DFT results

| crystal | system | method | mean bond length ⟨d(Fe–C)⟩ [angstrom] | minimum intermolecular C–H distance [angstrom] | shortest intermolecular hydrogen–hydrogen contact distance [angstrom] | minimum intermolecular P–H distance [angstrom] |
|---|---|---|---|---|---|---|
| solid Fe(C6H8P)(C5H5) (C6H8P has SMILES PCc1cc[cH-]c1) | molecular crystal, space group P21/c, 4 formula units per primitive cell | rev-vdW-DF2 | 2.033 | 2.62 | 2.11 | 3.07 |